Calculated properties

UCoAl4 (P-62m, No. 189) by r2SCAN meta-GGA → mean Bader charge on uranium atoms 1.00 e, mean Bader charge on cobalt atoms -2.99 e, mean Bader charge on aluminum atoms 0.50 e
NpNi4Hg (F-43m, No. 216) by r2SCAN meta-GGA → unscreened free-carrier plasma energy ħω_p 1.80 eV, lowest plasmon energy 11.74 eV, solar absorptance αs (opaque) 41 %, light transmittance τv of a 10 nm layer 20 %, mean imaginary part of the interband dielectric function from 800 to 2500 nm 49